Crystal	System	Method	Remark	Result
monoclinic O₂Zr	Sc_Zr–Va_O complex, charge -1, on the O site with 4 Zr at 2.15 to 2.27 Å	DFT (r2SCAN)	the vacancy's electrons may be shared out unevenly	O Bader charge (one atom, 4.2 Å from the defect center) -1.30 e
fluorinated monoclinic HfO2(-111), with 18.3 F per nm²	O atom (bonded to H and C; donating an H bond to F) of intact adsorbed CF3COOH, coverage 0.76 per nm²	r2SCAN on r2SCAN+rVV10 geometries	the surface is metastable, as it has a lower form; a bond of the surface opens	ground-state partial charge on O from Bader analysis -1.20 e; Bader charge on core-ionised O, counting the hole's positive charge -0.72 e; Bader electron gain ΔN of the adsorbate in response to core ionization (overestimates the transferred charge) 0.13
silanol-terminated SiO₂ (α-cristobalite, (101) face) with 4.9 single ≡Si–OH sites per nm²	surface O atom (bonded to Si, and to Ga of the adsorbate; 0.3 Å below the adsorbate-free surface's top heavy atom) beside the adsorbed product of the step O-GaEt2* → O-GaHEt* + CH2=CH2 (earlier: GaEt3 binds at O-H and loses Et as C2H6), coverage 0.61 per nm²	r2SCAN on r2SCAN+rVV10 geometries	the product may have lower forms	ground-state partial charge on O from Bader analysis -1.50 e; Bader charge on core-ionised O, counting the hole's positive charge -0.84 e